* Al1 Ga1 Li2 O4 in C2/m, no. 12, (010) facet, 5.7 Å thick film: HSE06@PBE electron affinity 2.7 eV
* CaPbHf2O6 in Pmm2: PBEsol (remark: doubtful) hole mass (harmonic mean over directions) 2.114 m_e